- gas-phase DEA reaction MoF2(OH) + e⁻ → MoF(OH) + F⁻: CCSD(T)//ωB97X-D3(BJ) (remark: not checked against measurements) reaction threshold energy from thermochemistry at 0 K 2.13 eV